First-principles data

Task: estimate the RPBE//rev-vdW-DF2 result for MoF4 adsorbed on the Si-terminated Mo3Si(110) surface precovered with 17.7 Si atoms/nm² (A = 1.35 nm²) (remark: the same calculation in rev-vdW-DF2 missed its lab check on clean surfaces; the surface itself rearranges; a bond is so stretched that an adsorbate may be little more than its pieces; the search may have missed a lower arrangement of the layer; the clean surface was searched harder than the layer).
Answer: change in adsorption energy from the clean surface (positive if weaker) 1.23 eV

Q: What does rev-vdW-DF2 give for SiH4 on the Ni-terminated (100) surface of δ-Ni2Si (axes b < a < c) bearing 5.7 Cl atoms per nm² (A = 1.05 nm²)?
A: The shortest bond from adsorbate Si to surface Ni is 2.27 Å, the shortest bond from adsorbate H to surface Ni is 1.55 Å and the longest Si-H bond length within the adsorbate is 1.73 Å.

Task: estimate the PBEsol ΔSCF on r2SCAN+rVV10 geometries result for a Cl atom (in BCl; bonded to B; accepting an H bond from O) of the adsorbed product of the step O-H* + O-BCl2* → (O)2BCl* + HCl (earlier: BCl3 binds at O-H and loses Cl as HCl) on α-cristobalite SiO2(101) slab with single (Q3) silanols at a coverage of 4.9 nm⁻² (surface concentration Γ = 0.61 nm⁻²) (remark: its lab check passed, but had no case like this; the product may have lower forms).
Answer: core-level Cl 2p3/2 binding energy (from the vacuum level of the adsorbate-free surface, calibrated to one measured line) 205.84 eV

Task: estimate the r2SCAN+rVV10 result for a loss peak (mostly the O-C stretch of CH3 bonded to O) in the infrared difference spectrum (after less before, reacting groups only, field normal to the surface, 20 cm-1 line width) of the step OMe* + H* → MeOH (earlier: MeOH dissociates at a bond to H) on clean (111) surface of iridium (simulation cell of 1.0 nm²) (remark: not checked against measurements; the product may have lower forms).
Answer: infrared intensity lost (per cell, as that of one line of the same height) 6.7 km/mol

Q: What does r2SCAN molecular dynamics give for the recoil ejection of WH from the surface of initially bare W(110), then modified (added H: 21.2 per nm²) (kick along the outward normal to the group WH as a whole with ligands that it shared with its neighbours, which has 10 W-W, 3 W-H and 1 H-W bonds to the surface and whose W lies 1.21 Å below the highest atom, 0.85 nm² cell at 0 K, one trajectory after a recoil of 10.95 eV, the departing fragment being the kicked atoms with any ligands that hung on them, less any that have broken away)?
A: The magnetic moment within the departing fragment's atomic spheres (at 200.99 fs) is 1.92 μB and the magnetic moment within the departing fragment's atomic spheres (at 295.12 fs) is 1.73 μB.

Q: What does r2SCAN-D4//rev-vdW-DF2 give for solid Cr(C10H12O2)(CO)3 (C10H12O2 has SMILES CC1(c2ccccc2)OCCO1) (molecular solid crystallizing in P-1, primitive cell containing 2 formula units) (remark: the same calculation in rev-vdW-DF2 missed its lab check on differences between like compounds; melting and decomposition are ignored; this method overstates metal-organics' vapor pressures, on average over tenfold)?
A: The log10 of the vapor pressure in Pa (25 °C) is -1.9, the log10 of the vapor pressure in Pa (75 °C) is 0.8, the log10 of the vapor pressure in Pa (125 °C) is 2.9, the log10 of the vapor pressure in Pa (175 °C) is 4.4 and the sublimation temperature at a vapor pressure of 1 Torr is 378 K.

Task: estimate the PBEsol ΔSCF on r2SCAN+rVV10 geometries result for a surface Ru atom (bonded to 6 Al and 4 Ru, and to Ru of the adsorbate; 0.1 Å above the adsorbate-free surface's top heavy atom) beside intact adsorbed RuCp2 on clean RuAl(110) surface (surface concentration Γ = 1.00 nm⁻²) (remark: its lab check passed, but had no case like this; partly dissociated, with a bond stretched by over 18%; at best metastable, as a reacted form is lower).
Answer: core-level Ru 3d5/2 binding-energy shift (relative to the substrate's own line) -0.11 eV

Q: What does r2SCAN+rVV10 give for the reaction O-H* + O-SiCl3* → (O)2SiCl2* + HCl (later ligand exchange; following O-H* + SiCl4 → O-SiCl3* + HCl; the grafted Si is bonded to two O of the surface) on hydroxylated monoclinic HfO2(-111), with 2.3 terminal OH and 2.3 bridging OH per nm² (simulation cell of area 1.31 nm²) (remark: other bonds change too)?
A: The zero-point correction to the reaction energy (to the separated products) is -0.14 eV.